Relaxed structures from a DFT study of these cases:
- a 2-atom Fe cluster on monolayer MoSe2
- a single Fe adatom on monolayer MoSe2
- a 3-atom Fe cluster on monolayer MoSe2
- a 4-atom Fe cluster on monolayer MoSe2
- a 5-atom Fe cluster on monolayer MoSe2
- a 6-atom Fe cluster on monolayer MoSe2

They can include metastable forms and reference structures, such as a clean host or a free molecule. Learned potentials proposed many of the starting structures, and made any amorphous part.

A slab (Fe6Mo16Se32, net moment 20 μB), relaxed in r2SCAN+rVV10:
54
Lattice="13.2152 0 0 6.6076 11.4447 0 0 0 21.8" pbc="T T F"
Se 11.584 0.883 1.84
Se 4.941 0.942 1.937
Se 8.26 0.96 1.913
Se 6.619 3.844 1.917
Se 13.232 3.825 1.919
Se 9.869 3.871 1.856
Se 13.197 9.542 1.935
Se 16.539 9.534 1.915
Se 1.655 0.975 1.984
Se 3.285 3.828 2.003
Se 4.955 6.67 1.972
Se 8.263 6.69 1.972
Se 11.592 6.667 1.985
Se 14.879 6.684 1.971
Se 6.623 9.524 1.96
Se 9.92 9.544 1.993
Mo 11.511 2.816 3.418
Mo 3.314 0.021 3.644
Mo 6.611 0.009 3.587
Mo 9.935 0.009 3.553
Mo 13.196 0.002 3.591
Mo 5.021 2.84 3.572
Mo 8.278 2.88 3.559
Mo 14.785 2.878 3.647
Mo 6.613 5.716 3.625
Mo 9.918 5.713 3.607
Mo 13.254 5.674 3.623
Mo 16.522 5.754 3.634
Mo 8.263 8.586 3.638
Mo 11.587 8.583 3.635
Mo 14.873 8.648 3.576
Mo 18.168 8.589 3.614
Se 8.289 0.971 5.21
Se 11.579 1.019 5.213
Se 3.389 3.737 5.24
Se 9.992 3.79 5.211
Se 16.53 9.593 5.246
Se 1.603 0.963 5.318
Se 4.989 0.964 5.271
Se 6.655 3.797 5.258
Se 11.6 6.618 5.304
Se 4.98 6.696 5.314
Se 8.277 6.665 5.277
Se 14.867 6.794 5.255
Se 9.925 9.538 5.291
Se 6.598 9.553 5.268
Se 13.23 9.575 5.264
Fe 12.843 3.602 5.396
Fe 14.788 3.076 6.701
Fe 13.625 5.413 6.71
Fe 16.229 5.573 6.847
Fe 3.699 3.531 7.708
Se 12.764 3.551 7.999
Fe 14.891 4.59 8.56

A slab (Fe6Mo16Se32, net moment 16 μB), relaxed in PBEsol:
54
Lattice="13.0708 0 0 6.5354 11.3196 0 0 0 21.5617" pbc="T T F"
Se 4.887 0.914 1.922
Se 8.19 0.909 1.933
Se 9.837 3.723 1.947
Se 3.236 3.772 1.919
Se 6.521 3.751 1.869
Se 4.862 6.644 1.911
Se 8.154 6.635 1.936
Se 11.445 6.616 1.928
Se 14.698 6.612 1.923
Se 13.083 9.437 1.922
Se 1.617 0.934 1.961
Se 11.463 0.967 2.039
Se 13.049 3.76 1.985
Se 6.572 9.442 2.031
Se 9.787 9.434 1.962
Se 16.379 9.459 1.974
Mo 6.466 5.638 3.528
Mo 3.252 0.009 3.617
Mo 1.642 2.81 3.617
Mo 4.89 2.822 3.554
Mo 8.133 2.803 3.562
Mo 9.804 5.64 3.552
Mo 13.078 5.676 3.594
Mo 16.327 5.665 3.588
Mo 4.914 8.471 3.646
Mo 11.444 8.51 3.591
Mo 14.716 8.496 3.596
Mo 13.073 11.315 3.595
Mo 0.052 0.025 3.678
Mo 9.795 0.015 3.653
Mo 11.446 2.862 3.687
Mo 8.222 8.483 3.66
Se 4.91 0.964 5.246
Se 3.293 3.773 5.244
Se 6.49 3.76 5.22
Se 8.101 6.441 5.23
Se 1.671 0.96 5.333
Se 8.14 0.957 5.28
Se 9.63 3.812 5.324
Se 4.897 6.567 5.269
Se 11.39 6.614 5.271
Se 14.712 6.62 5.259
Se 13.091 9.438 5.257
Se 16.331 9.423 5.29
Se 11.441 0.933 5.389
Se 13.18 3.853 5.368
Se 6.557 9.416 5.384
Se 9.934 9.481 5.373
Fe 11.381 3.05 6.473
Fe 8.373 8.282 6.491
Fe 11.847 5.212 7.268
Fe 10.209 7.028 7.514
Fe 8.166 6.24 7.639
Fe 9.826 4.546 7.687

A slab (Fe6Mo16Se32, net moment 18 μB), relaxed in rev-vdW-DF2:
54
Lattice="13.2148 0 0 6.6074 11.4444 0 0 0 21.7994" pbc="T T F"
Se 4.946 0.931 1.949
Se 6.591 3.802 1.907
Se 11.585 6.689 1.925
Se 1.632 0.939 1.997
Se 8.275 0.921 1.967
Se 3.277 3.816 1.951
Se 9.943 3.768 1.979
Se 13.197 3.802 2.016
Se 4.925 6.712 1.954
Se 8.247 6.702 1.968
Se 14.864 6.684 1.963
Se 9.903 9.527 1.996
Se 13.226 9.534 1.962
Se 6.627 9.554 2.047
Se 16.55 9.56 2.01
Se 11.588 0.98 2.073
Mo 8.216 2.836 3.605
Mo 4.946 2.854 3.597
Mo 6.546 5.7 3.588
Mo 9.949 5.716 3.579
Mo 13.204 5.741 3.633
Mo 16.513 5.724 3.634
Mo 11.576 8.569 3.634
Mo 14.877 8.589 3.646
Mo 13.21 11.442 3.636
Mo 0.035 0.011 3.724
Mo 3.304 0.01 3.651
Mo 9.901 0.017 3.693
Mo 1.664 2.844 3.653
Mo 11.574 2.896 3.727
Mo 4.968 8.575 3.691
Mo 8.281 8.589 3.695
Se 8.228 6.547 5.249
Se 4.964 0.973 5.303
Se 8.228 0.966 5.332
Se 3.328 3.812 5.299
Se 6.565 3.801 5.28
Se 4.95 6.646 5.325
Se 11.528 6.664 5.335
Se 14.869 6.687 5.31
Se 13.226 9.538 5.313
Se 16.51 9.533 5.345
Se 11.559 0.948 5.443
Se 1.691 0.97 5.369
Se 9.744 3.865 5.363
Se 13.327 3.897 5.422
Se 6.617 9.52 5.424
Se 10.007 9.556 5.365
Fe 11.498 3.115 6.579
Fe 8.49 8.355 6.778
Fe 11.921 5.246 7.52
Fe 8.187 6.272 7.743
Fe 9.839 4.529 7.784
Fe 10.302 7.056 7.777

A slab (Fe6Mo16Se32, net moment 16 μB), relaxed in PBEsol:
54
Lattice="13.0708 0 0 6.5354 11.3196 0 0 0 21.5617" pbc="T T F"
Se 1.639 0.93 1.927
Se 4.905 0.942 1.944
Se 11.422 0.952 1.947
Se 13.066 3.741 1.909
Se 3.279 3.767 1.922
Se 6.539 3.771 1.944
Se 4.916 6.605 1.927
Se 14.73 6.623 1.909
Se 6.534 9.434 1.933
Se 16.324 9.442 1.947
Se 8.158 0.95 1.961
Se 9.796 3.798 1.985
Se 8.181 6.59 1.973
Se 11.421 6.612 2.006
Se 9.82 9.43 1.973
Se 13.046 9.427 1.984
Mo 3.275 0.02 3.611
Mo 6.517 0.01 3.623
Mo 9.796 0.004 3.617
Mo 13.068 0.005 3.597
Mo 1.637 2.822 3.581
Mo 4.901 2.83 3.606
Mo 8.151 2.841 3.623
Mo 11.448 2.836 3.617
Mo 6.522 5.643 3.611
Mo 13.144 5.617 3.564
Mo 3.276 5.66 3.581
Mo 8.166 8.491 3.602
Mo 14.705 8.477 3.617
Mo 17.967 8.49 3.597
Mo 9.781 5.661 3.658
Mo 11.425 8.508 3.658
Se 3.264 3.775 5.25
Se 8.162 0.947 5.283
Se 11.443 0.939 5.273
Se 1.626 0.959 5.259
Se 4.894 0.959 5.288
Se 6.518 3.772 5.288
Se 13.103 3.757 5.261
Se 11.602 6.508 5.282
Se 4.884 6.602 5.259
Se 14.734 6.583 5.261
Se 6.515 9.445 5.256
Se 16.345 9.43 5.273
Se 9.801 3.726 5.356
Se 8.073 6.66 5.359
Se 9.706 9.488 5.36
Se 13.111 9.459 5.356
Fe 9.842 5.777 6.517
Fe 11.356 8.397 6.517
Fe 9.254 7.864 7.469
Fe 11.686 6.459 7.814
Fe 9.738 6.114 8.864
Fe 11.013 8.32 8.863

A slab (Fe6Mo16Se32, net moment 16 μB), relaxed in rev-vdW-DF2:
54
Lattice="13.2148 0 0 6.6074 11.4444 0 0 0 21.7994" pbc="T T F"
Se 13.212 3.784 1.941
Se 14.892 6.694 1.941
Se 1.656 0.941 1.958
Se 4.96 0.953 1.974
Se 8.249 0.96 1.99
Se 11.549 0.962 1.979
Se 3.314 3.808 1.955
Se 6.61 3.811 1.974
Se 9.905 3.837 2.015
Se 4.968 6.678 1.958
Se 8.268 6.663 2.003
Se 11.55 6.683 2.034
Se 6.606 9.538 1.964
Se 9.926 9.536 2.003
Se 13.192 9.531 2.015
Se 16.504 9.545 1.979
Mo 3.31 0.021 3.649
Mo 13.212 0.005 3.638
Mo 1.656 2.853 3.623
Mo 4.955 2.861 3.647
Mo 3.312 5.723 3.623
Mo 6.592 5.705 3.649
Mo 13.289 5.679 3.604
Mo 8.257 8.584 3.642
Mo 18.165 8.583 3.638
Mo 6.59 0.011 3.662
Mo 9.903 0.004 3.658
Mo 8.241 2.87 3.662
Mo 11.575 2.867 3.658
Mo 9.888 5.724 3.695
Mo 11.55 8.602 3.695
Mo 14.867 8.569 3.658
Se 1.645 0.968 5.31
Se 4.948 0.968 5.337
Se 8.252 0.958 5.333
Se 11.568 0.95 5.323
Se 3.3 3.817 5.301
Se 6.591 3.814 5.337
Se 13.247 3.799 5.311
Se 11.722 6.584 5.33
Se 4.94 6.675 5.31
Se 14.896 6.656 5.311
Se 6.588 9.548 5.305
Se 16.524 9.534 5.323
Se 9.908 3.771 5.402
Se 8.166 6.73 5.404
Se 9.818 9.59 5.405
Se 13.251 9.561 5.402
Fe 9.952 5.853 6.607
Fe 11.471 8.482 6.606
Fe 9.371 7.943 7.597
Fe 11.819 6.528 7.909
Fe 9.857 6.159 8.975
Fe 11.161 8.414 8.973
